When a sulfur-for-carbon substitution neighboring a titanium-for-silicon substitution (S<sub>C</sub>–Ti<sub>Si</sub>) in 4H-SiC (4H polytype, charge +1, spin 1/2, on the quasi-cubic site of C and the quasi-cubic site of Si, about Cs symmetry, nucleus: Si with 4 C at 1.84 to 1.94 Å, 2.7 Å from the atom with the most spin, mean of 2 alike) is calculated with hybrid DFT (HSE06) (remark: not fully relaxed; the isotropic part lacks core polarization), the smallest-magnitude principal value of the ²⁹Si hyperfine tensor is -20.5 MHz, the ²⁹Si principal hyperfine coupling constant (intermediate in magnitude) is -21.5 MHz and the silicon-29 hyperfine interaction along the principal axis of strongest coupling is -23.9 MHz.
We ran hybrid DFT (HSE06) on an interstitial iridium atom (Ir<sub>i</sub>) in beta-Si<sub>3</sub>N<sub>4</sub> in P6<sub>3</sub>/m (charge +2, spin 1/2, about Ci symmetry, nucleus: Si with 4 N at 1.71 to 1.76 Å, 3.51 Å from the atom with the most spin, mean of 2 alike) (remark: the isotropic part lacks core polarization) and found that its smallest-magnitude principal value of the ²⁹Si hyperfine tensor is 3.33 MHz, its ²⁹Si principal hyperfine coupling constant (intermediate in magnitude) is 4.33 MHz and its silicon-29 hyperfine interaction along the principal axis of strongest coupling is 4.89 MHz.
We ran hybrid DFT (HSE06) on a scandium-for-hafnium substitution neighboring a silicon-for-hafnium substitution (Sc<sub>Hf</sub>–Si<sub>Hf</sub>) in monoclinic HfO<sub>2</sub> in P2<sub>1</sub>/c (charge 0, spin 1/2, about C1 symmetry, nucleus: Si with 5 O at 1.67 to 1.84 Å, part of the defect, 1.73 Å from the atom with the most spin) (remark: a lower, rearranged state exists; the isotropic part lacks core polarization) and found that its smallest-magnitude principal value of the ²⁹Si hyperfine tensor is 19.8 MHz, its ²⁹Si principal hyperfine coupling constant (intermediate in magnitude) is 21.0 MHz and its silicon-29 hyperfine interaction along the principal axis of strongest coupling is 21.6 MHz.
We ran hybrid DFT (HSE06) on substitutional gold neighboring an interstitial lithium atom (Au<sub>Si</sub>–Li<sub>i</sub>) in Si (charge +1, spin 3/2, about C3v symmetry, nucleus: Si with 4 Si at 2.36 Å, 5.96 Å from the atom with the most spin, mean of 6 alike) (remark: the ground state is unsure; the isotropic part lacks core polarization) and found that its smallest-magnitude principal value of the ²⁹Si hyperfine tensor is -4.17 MHz, its ²⁹Si principal hyperfine coupling constant (intermediate in magnitude) is -4.31 MHz and its silicon-29 hyperfine interaction along the principal axis of strongest coupling is -8.90 MHz.
When a chromium-for-silicon substitution (Cr<sub>Si</sub>) in sinoite (Si<sub>2</sub>N<sub>2</sub>O) (charge -2, spin 2, about C1 symmetry, nucleus: Si with 1 O at 1.63 Å and 3 N at 1.64 to 1.74 Å, 3.04 Å from the atom with the most spin) is calculated with hybrid DFT (HSE06) (remark: the isotropic part lacks core polarization), the smallest-magnitude principal value of the ²⁹Si hyperfine tensor is -7.39 MHz, the ²⁹Si principal hyperfine coupling constant (intermediate in magnitude) is -7.95 MHz and the silicon-29 hyperfine interaction along the principal axis of strongest coupling is -9.51 MHz.
When a gallium-for-silicon substitution neighboring the silicon vacancy (Ga<sub>Si</sub>–V<sub>Si</sub>) in zinc blende Si<sub>0.5</sub>Ge<sub>0.5</sub> in F-43m (an ordered alloy, charge 0, spin 1/2, about C1 symmetry, nucleus: Si with 4 Ge at 2.39 to 2.42 Å, 6.0 Å from the atom with the most spin) is calculated with hybrid DFT (HSE06) (remark: the isotropic part lacks core polarization), the smallest-magnitude principal value of the ²⁹Si hyperfine tensor is -10.4 MHz, the ²⁹Si principal hyperfine coupling constant (intermediate in magnitude) is -10.8 MHz and the silicon-29 hyperfine interaction along the principal axis of strongest coupling is -21.5 MHz.